Computed values

Compound	Space group	Case	Method	Remark	Result
tetragonal CuGaI₄	P-42c	-	r2SCAN+rVV10	-	mean refractive index change per unit pressure 67.80 10⁻³ per GPa; maximum stress-optic constant C 61.25 per TPa; max. AOFM for longitudinal acoustic waves 129.02 10⁻¹⁵ s³/kg; maximum n⁷p²/(ρv) for Brillouin scattering 1313 10⁻⁹ m² s/kg
rhombohedral Ca₂TeCl₂	R-3m	(0001) facet	r2SCAN+rVV10	-	surface energy σ 0.09 J m-2
Zr2SnN	P63/mmc	(20-21) surface	PBEsol	-	surface energy σ 1.54 J m-2
monoclinic Be₂Ge₂Sb₃P	C2	-	r2SCAN+rVV10	-	max. AOFM for longitudinal acoustic waves 52.24 10⁻¹⁵ s³/kg; maximum n⁷p²/(ρv) for Brillouin scattering 1364 10⁻⁹ m² s/kg; mean refractive index change per unit pressure -16.15 10⁻³ per GPa; maximum stress-optic constant C 30.65 per TPa
CsCl-type DyZn	-	(110) facet	r2SCAN	-	vacuum work function 3.57 eV
orthorhombic Ca₃Pd₂Ga₂	Pbcm	-	r2SCAN, from the Fermi surface	-	mean plasma energy ħω_p 2.22 eV
orthorhombic ScInTe₃	Cmc2₁	gap: HSE06, wavelength: 1550, height: 310	an index that was given by hand	with an index that was given by hand	smallest distance between the centers of two waveguides for 1550 nm light 1090 nm; maximum principal index of refraction at λ = 1550 nm 3.25
Cd5Se4S	I-4	temperature: 300	Boltzmann equation in r2SCAN	-	lattice thermal conductivity (κ_xx + κ_yy + κ_zz)/3 at 300 K (r2SCAN, BTE) 7.38 W m-1 K-1; minimum principal component of κ_ph(300 K) from the BTE at the r²SCAN level 6.29 W m-1 K-1; anisotropy factor κ_lat(max)/κ_lat(min) at T = 300 K from the BTE with the r2SCAN meta-GGA 1.26; mean phonon Γ/ω (r2SCAN, 300 K) 2.6 %
Mn5Ga	Cmmm	-	Meep, on r2SCAN	-	wire grid polarizer contrast ratio at 248 nm 29.5 dB; transmission of the wire grid at 248 nm 48 %
monoclinic Cd₂Sn₂Sb₃As	C2	-	Boltzmann equation in r2SCAN+rVV10	-	wave-like tunneling fraction of the lattice thermal conductivity at 300 K from the Boltzmann transport equation with r2SCAN 1.71 %; ⟨Γ/ω⟩ (phonon BTE, r2SCAN, 300 K) 1.98 %
La2Sn2O7	Fd-3m	-	r2SCAN	-	lattice contribution to the thermal conductivity at 300 K, maximized over direction (Boltzmann equation, r2SCAN functional) 7.15 W m-1 K-1
cubic LiMgIrSn	F-43m	-	r2SCAN	-	net magnetization 0.00 μB/atom